Calculated properties

With r²SCAN+rVV10, we obtain for the reaction In-O + H2S → In-SH + H-O of one molecule with one In-O bond in a-InGaZnO<sub>4</sub> (product configuration, at one 2.09 Å In–O bond chosen for a low transition state, attacked In bonded to 5 O, leaving O bonded to 1 Zn and 2 In at 93° and 132° to it) (remark: a learned potential made the glass; other bonds change too; the molecule falls apart with next to no barrier) a net Bader charge of the indium atom under attack of 1.84 e, a partial charge (Bader) on the leaving O of -1.25 e, a Bader charge q of the S from the incoming molecule of -0.68 e and a Bader charge on the transferred H atom of 0.60 e.